Calculated properties

compound	space group	case	functional	remark	result
silicon-I	-	Bi_Si–N_i complex, charge +1, Cs symmetry, local vibrational mode: the 2nd highest of 3	r2SCAN meta-GGA	-	ν_harm(¹⁵N) − ν_harm(¹⁴N) for isotopic substitution of the defect N -18.3 1/cm
zincite (zinc oxide)	-	S_O–H_i complex, charge +1, Cs symmetry, local vibrational mode: the 4th highest of 4 found about its light atoms, mostly of atoms other than the defect's H, in a phonon gap	r2SCAN meta-GGA	its lab check passed, but had no case like this; further local modes may be missing	harmonic frequency shift on replacing the defect's hydrogen with deuterium -4.8 1/cm; harmonic frequency ratio r = ω(H)/ω(D) for deuterium substitution of the defect's hydrogen 1.015; harmonic isotopic shift on replacing ¹⁶O with ¹⁸O at a site 0.98 Å from the defect's H -11.6 1/cm
monoclinic hafnium oxide	-	F_i–H_i complex, charge +1, C1 symmetry, local vibrational mode: the 2nd highest of 3, a bend or wag of H across its bond to O	r2SCAN meta-GGA	-	harmonic isotopic shift on replacing ¹⁶O with ¹⁸O at a site 0.97 Å from the defect's H -4.7 1/cm
α-quartz SiO2	P3221	Al on Si's site next to C on Si's site, charge -1, C1 symmetry, local vibrational mode: the 5th highest of 5, in a phonon gap	r2SCAN meta-GGA	its lab check passed, but had no case like this	harmonic isotopic shift Δν relative to ¹²C on ¹³C labeling of the defect's C atom -24.4 1/cm
β-silicon nitride	-	N_Si, charge +2, Cs symmetry, local vibrational mode: the highest of 4	r2SCAN meta-GGA	-	ν_harm(¹⁵N) − ν_harm(¹⁴N) for isotopic substitution of the defect N -22.9 1/cm; harmonic isotopic shift on substituting ¹⁵N for ¹⁴N at a site 1.35 Å from the defect's N -6.0 1/cm
4H-SiC	P63mc	B on Si's site next to C on Si's site, 4H polytype, charge +1, C1 symmetry, local vibrational mode: the 5th highest of 5 found about its light atoms, mostly of atoms other than the defect's C and B, in a phonon gap	r2SCAN meta-GGA	its lab check passed, but had no case like this; the structure may be metastable in r2SCAN; the structure changed as it relaxed; further local modes may be missing	change in harmonic wavenumber when the defect's boron-11 atom is replaced by boron-10 1.8 1/cm
wurtzite GaN	P63mc	O on N's site, charge +1, C3v symmetry, local vibrational mode: the highest of 2, 2-fold degenerate, in a phonon gap	r2SCAN meta-GGA	its lab check passed, but had no case like this	change in harmonic vibrational frequency upon ¹⁸O labeling of the ¹⁶O atom of the defect -21.5 1/cm
α-alumina	R-3c, No. 167	H_i–O_i complex, charge -1, C1 symmetry, local vibrational mode: the 4th highest of 5	r2SCAN meta-GGA	its lab check passed, but had no case like this	change in harmonic vibrational frequency upon ¹⁸O labeling of the ¹⁶O atom of the defect -10.5 1/cm; harmonic mode shift Δν upon ¹⁸O labeling of one ¹⁶O site 2.14 Å away from the defect O -26.3 1/cm
c-indium oxide	-	C_O–N_O complex, charge +3, C1 symmetry, local vibrational mode: the 2nd highest of 7	r2SCAN meta-GGA	its lab check passed, but had no case like this	ν_harm(¹⁵N) − ν_harm(¹⁴N) for isotopic substitution of the defect N -1.9 1/cm; harmonic isotopic shift Δν relative to ¹²C on ¹³C labeling of the defect's C atom -32.4 1/cm; harmonic isotopic shift on replacing ¹⁶O with ¹⁸O at a site 1.32 Å from the defect's C -12.6 1/cm
diamond-cubic germanium	Fd-3m, No. 227	N_Ge, at the measured lattice, charge +1, Td symmetry, local vibrational mode: the only one, 3-fold degenerate	r2SCAN meta-GGA	-	ν_harm(¹⁵N) − ν_harm(¹⁴N) for isotopic substitution of the defect N -11.5 1/cm